Simulation summary

Task: estimate the r2SCAN+rVV10 result for Ga2V3O8 (Cmce).
Answer: compression modulus 176 GPa